Calculations on AlInLi2Te4 (I-4) (light: 450, lifetime: 1, gap: G0W0, bands: semilocal) with G0W0@r2SCAN, with r2SCAN's spin-orbit correction yield a calculated absorber band gap in the cell of 2.91 eV.
With HSE06, with r2SCAN's spin-orbit correction, we obtain for S7Te (P212121) (light: 450, lifetime: 1, gap: HSE06, bands: semilocal) a calculated absorber band gap in the cell of 2.55 eV.
With HSE06, with r2SCAN's spin-orbit correction, we obtain for MgZn2Se3 (Imm2) (light: 450, lifetime: 1, gap: HSE06, bands: semilocal) a calculated absorber band gap in the cell of 2.65 eV.
With HSE06, with r2SCAN's spin-orbit correction, we obtain for AgInSe4Zn2 (Pc) a calculated absorber band gap in the cell of 1.47 eV.
Calculations on PbSeSr4Te4 (R3m) (light: 520, lifetime: 1, gap: HSE06, bands: semilocal) with HSE06, with r2SCAN's spin-orbit correction yield a calculated absorber band gap in the cell of 1.72 eV.